{"compound": "aqueous-phase [Au(C2H8NO)(OH)(H2O)2]3+", "system": "square planar, singlet, ligand bound by 1 amine N, protonated at alcohol O ×2; ligand, in any protonation state: ethanolamine", "method": "B3LYP-D4/C-PCM with no outer waters", "remark": "a structure keeps a stray imaginary mode", "O-H bond distance (most positive H) [angstrom]": 0.979, "zero-point energy [kJ/mol]": 466.1, "coordination number of Au": 4}
{"compound": "TiCl4 adsorbed on bare β-Mo2N(001)", "system": "coverage 0.69 per nm², intact", "method": "vdW-DF2", "remark": "the same calculation in r2SCAN+rVV10 missed its lab check; the surface is metastable, as it has a lower form", "adsorption energy E_ads (negative = exothermic) [eV]": -3.12}
{"compound": "gas-phase electron-impact dissociative ionization e + SnHBr3 → SnHBr2⁺ + Br + 2e", "method": "PBE0-D3(BJ)//ωB97X-D3(BJ)", "remark": "not checked against measurements", "reaction threshold energy from thermochemistry at 0 K [eV]": 11.09}
{"compound": "gas-phase reaction Ca(Me-amd)2 → Ca(Me-amd) + Me-amd", "system": "Me-amd: N,N'-dimethylacetamidinato", "method": "PBE0-D3(BJ)", "remark": "not checked against measurements", "BDE at 298 K [kJ/mol]": 402.9, "ΔS of reaction at T = 298 K and p = 1 bar [J/(mol K)]": 192}
{"compound": "rock salt GaN with compensating vacancies on 2.08% of the cation sites and compensating vacancies on 2.08% of the N sites", "system": "Ga47N47 cell at its equilibrium lattice parameters", "method": "LDA", "remark": "the same calculation in r2SCAN+rVV10 missed its lab check", "energy above the wurtzite phase [meV per formula unit]": 764.7}
{"compound": "F in place of one Rh atom 2.3 Å below the Al/Rh-terminated RhAl(110) surface", "system": "F relaxes off the site", "method": "rev-vdW-DF2", "remark": "this method missed its lab check on pure metals; metastable, as the impurity lies over 1 eV lower away from the site", "formation energy of substitutional F on the Rh site relative to HF(g) − 1/2 H2(g) and Rh(s) [eV]": 2.45, "E_segr from a like site at 4.3 Å depth to this site (negative if exothermic) [eV]": -0.57}
{"compound": "TiN(100) (clean surface)", "system": "C atom (bonded to O and 2 C) of intact adsorbed hexafluoroacetylacetone (enol), θ = 0.86 nm⁻²", "method": "r2SCAN ΔSCF on r2SCAN+rVV10 geometries", "remark": "not checked against measurements; at best metastable, as a reacted form is lower", "core-level C 1s binding-energy shift (relative to C bonded to O and 2 C in gaseous Hhfac, 1.23, 1.43 and 1.54 Å from its heavy neighbours, after adding the adsorbate-free surface's work function) [eV]": -5.41, "initial-state part of the C 1s shift (relative to C bonded to O and 2 C in gaseous Hhfac, 1.23, 1.43 and 1.54 Å from its heavy neighbours, after adding the adsorbate-free surface's work function) [eV]": -2.56, "final-state (screening) part of the C 1s shift (relative to C bonded to O and 2 C in gaseous Hhfac, 1.23, 1.43 and 1.54 Å from its heavy neighbours, after adding the adsorbate-free surface's work function) [eV]": -2.85}
{"compound": "gaseous CuCp(PMe3)", "system": "name: (cyclopentadienyl)(trimethylphosphine)copper", "method": "ωB97M-V without VV10//ωB97X-D3(BJ)", "dipole moment [D]": 5.45}
{"compound": "hydroxylated w-ZnO(0001) with a bridging OH coverage of 5.6 nm⁻²", "system": "surface O atom (bonded to H and 2 Zn; 0.2 Å above the adsorbate-free surface's top heavy atom) beside the adsorbed product of the step O-GaEt2* + H2O → O-GaEt(OH)* + C2H6 (earlier: GaEt3 binds at O-H and loses Et as C2H6), θ = 0.92 nm⁻²", "method": "r2SCAN ΔSCF on r2SCAN+rVV10 geometries", "remark": "its lab check passed, but had no case like this; the slab has an unscreened polarization field; the slab's own field lowers the top's lines by roughly 0.2 eV against the substrate's; the product may have lower forms", "O 1s XPS binding energy referred to the vacuum level of the surface before adsorption and calibrated to a single measured peak [eV]": 534.52, "O 1s CLS relative to the substrate component [eV]": 1.24, "O 1s initial-state shift vs. the substrate line [eV]": 0.20}
{"compound": "bcc Mo Σ9(114)[1-10] symmetric tilt grain boundary containing interstitial H", "system": "hydrogen at an areal density of one atom per 0.21 nm² of interface, tensile loading normal to the interface at 0 K, no transverse strain allowed, 36-site bicrystal with a minimum width of 4.5 Å and interfaces 14 Å apart", "method": "PBEsol", "remark": "not checked against measurements; too small to tell from the scatter between runs", "change in ideal tensile strength relative to the clean grain boundary [%]": 2.0}
{"compound": "neutral Cs atom interacting with a neutral La atom in vacuum", "system": "lowest unrestricted SCF solution located", "method": "scalar-relativistic r2SCAN", "⟨S^2⟩ at 1.4 Å separation": 6.02, "⟨S^2⟩ at 1.5 Å separation": 12.01, "⟨S^2⟩ at 1.6 Å separation": 1.01, "⟨S^2⟩ at 1.8 Å separation": 1.01, "⟨S^2⟩ at 2 Å separation": 2.30, "⟨S^2⟩ at 2.2 Å separation": 2.48}
{"compound": "gaseous Ir(Me-amd)(CO)2⁻", "system": "doublet, anion of: dicarbonyl(N,N'-dimethylacetamidinato)iridium", "method": "ωB97X-D3(BJ)", "Ir partial atomic charge (Hirshfeld) [e]": -0.05, "Hirshfeld charge on the N,N'-dimethylacetamidinato ligand [e]": -0.37, "Hirshfeld group charge per coordinated carbonyl [e]": -0.29, "Ir Hirshfeld spin population": 0.33, "Hirshfeld spin population on the N,N'-dimethylacetamidinato ligand": 0.15, "Hirshfeld spin population on each CO ligand": 0.26}
{"compound": "adsorbate-free Cu (111) facet", "system": "C atom (bonded to 3 H and O; one of 3 alike) of intact adsorbed Si(nPr)(OMe)3, θ = 0.67 nm⁻²", "method": "r2SCAN+rVV10", "C–H bond length [angstrom]": 1.09, "C–O bond length [angstrom]": 1.44, "vertical offset Δz from the highest non-H atom of the pre-adsorption surface [angstrom]": 2.9}
{"compound": "HF on the hydroxylated (111) surface of cubic bixbyite Y2O3, 3.1 bridging OH nm⁻²", "system": "coverage 0.52 per nm², reacted: split into F (on Y) and H (on O), 1 F-H bond opened", "method": "HSE06-D3//r2SCAN+rVV10", "remark": "not checked against measurements; other products may be lower", "reactive adsorption energy from the gas (negative if exothermic) [eV]": -2.28}
{"compound": "polar orthorhombic (Pca21) ZrO2 with La on 6.25% of the cation sites and compensating vacancies on 1.56% of the O sites", "system": "(111) film with εxx = εyy = 0% in the film plane, one quasirandom Zr30La2O63 supercell, monodomain, index 1 for the long axis, index 3 for the polarization direction relative to fluorite", "method": "PBEsol", "remark": "not checked against measurements", "effective piezoelectric coefficient d33,f of a clamped film along the film normal [pm/V]": -3.18}
{"compound": "the reaction AlH2(N(CH3)2)* → AlH2* + N(CH3)2* on Al/Ir-terminated IrAl(110)", "method": "harmonic transition-state theory on r2SCAN+rVV10//rev-vdW-DF2", "remark": "the same calculation in rev-vdW-DF2 missed its lab check on barriers; a bond is so stretched that an adsorbate may be little more than its pieces", "base-10 logarithm of the forward reaction rate constant in s⁻¹ at 200 °C": 0.0, "base-10 logarithm of the forward reaction rate constant in s⁻¹ at 300 °C": 1.9, "base-10 logarithm of the forward reaction rate constant in s⁻¹ at 400 °C": 3.3, "log₁₀(k_−1/s⁻¹), reverse step, per site with θ = 1 for each reacting adsorbate, T = 300 °C": 10.0}